Task: estimate the PBE result for PtNi3Si4 (Pm) (at 7.5 GPa).
Answer: volume per atom 12.5 Å3/atom